Calculated properties

When a Si atom (bonded to 3 H and N; one of 3 alike) of intact adsorbed trisilylamine on pristine β-Si₃N₄(0001) (0.67 nm⁻² coverage) is calculated with r²SCAN on r²SCAN+rVV10 geometries (remark: the surface is metastable, as it has a lower form; at best metastable, as a reacted form is lower), the Bader charge of Si (ground state) is 2.74 e, the Bader charge of Si (with the core hole, counting its charge) is 2.07 e and the adsorbate's gain of Bader electrons with the core hole (which overstates the charge transfer) is 0.35. We ran TASK on an Al vacancy near the SiO₂/Al₀.₂₅Ga₀.₇₅N interface, polar faces of Al₀.₂₅Ga₀.₇₅N (depth 3.9 Å in Al₀.₂₅Ga₀.₇₅N, interface 2 = N-polar (000-1) Al₀.₂₅Ga₀.₇₅N meeting SiO₂, 4 N nearest neighbours) (remark: one site in one model; a metastable level in HSE06; not converged with the cell's size; the same calculation in HSE06 missed its lab check) and found that its transition level above valence band of Al0.25Ga0.75N (-1/-2) is 1.09 eV.